La2AgSn (space group P4/mmm); r2SCAN meta-GGA; nearest-neighbour La–Ag distance: 3.38 Å; nearest-neighbour La–Sn distance: 3.38 Å
Zr₂Nb (space group No. 12); r2SCAN meta-GGA; shortest Nb–Nb bond length: 2.62 Å; nearest-neighbour Zr–Nb distance: 2.85 Å
AgAu₆Ga (space group No. 38); r2SCAN meta-GGA; shortest Au–Au bond length: 2.86 Å; nearest-neighbour Au–Ga distance: 2.87 Å; nearest-neighbour Ag–Au distance: 2.88 Å
Mg₂Au₄ZnIn (space group No. 166); r2SCAN meta-GGA; nearest-neighbour Au–Zn distance: 2.70 Å; nearest-neighbour Mg–Au distance: 2.75 Å; nearest-neighbour Au–In distance: 2.89 Å
Eu₂Mg(BO₃)₂ (space group No. 12); r2SCAN meta-GGA; nearest-neighbour B–O distance: 1.37 Å; nearest-neighbour Mg–O distance: 2.07 Å; nearest-neighbour Eu–O distance: 2.57 Å
LiNpCl5 (space group C2/c); r2SCAN+rVV10; nearest-neighbour Li–Cl distance: 2.35 Å; nearest-neighbour Np–Cl distance: 2.57 Å
Pu₃HfO₇ (space group No. 63); r2SCAN+U; nearest-neighbour Hf–O distance: 2.07 Å; nearest-neighbour Pu–O distance: 2.25 Å
Sc₄RuRh₂Sn (space group No. 166); r2SCAN meta-GGA; nearest-neighbour Sc–Ru distance: 2.68 Å; nearest-neighbour Sc–Rh distance: 2.72 Å; nearest-neighbour Sc–Sn distance: 2.92 Å
Ti₅PdPt₂ (space group No. 115); r2SCAN meta-GGA; shortest Ti–Ti bond length: 2.43 Å; nearest-neighbour Ti–Pd distance: 2.52 Å; nearest-neighbour Ti–Pt distance: 2.73 Å
AuInF₆ (space group No. 92); r2SCAN meta-GGA; nearest-neighbour Au–F distance: 1.92 Å; nearest-neighbour In–F distance: 2.04 Å
Rb₃Tl₂NpSe₆ (space group No. 12); r2SCAN+rVV10; nearest-neighbour Np–Se distance: 2.84 Å; nearest-neighbour Tl–Se distance: 2.95 Å; nearest-neighbour Rb–Se distance: 3.39 Å
Ca8Rh2Ag (space group Cm); r2SCAN meta-GGA; nearest-neighbour Ca–Rh distance: 2.89 Å; nearest-neighbour Ca–Ag distance: 3.16 Å
K4ZnF6 (space group R-3c); r2SCAN meta-GGA; nearest-neighbour Zn–F distance: 2.06 Å; nearest-neighbour K–F distance: 2.56 Å
Ti₃VZn₄ (space group No. 47); r2SCAN meta-GGA; shortest Zn–Zn bond length: 2.72 Å; nearest-neighbour Ti–V distance: 2.73 Å; nearest-neighbour Ti–Zn distance: 2.75 Å; shortest Ti–Ti bond length: 2.78 Å
Sc₄Ag₃Zn₂ (space group No. 12); r2SCAN meta-GGA; nearest-neighbour Ag–Zn distance: 2.76 Å; nearest-neighbour Sc–Ag distance: 2.83 Å
YAg₂SbS₄ (space group No. 10); r2SCAN meta-GGA; nearest-neighbour Y–S distance: 2.74 Å; nearest-neighbour Sb–S distance: 2.75 Å; nearest-neighbour Ag–S distance: 2.76 Å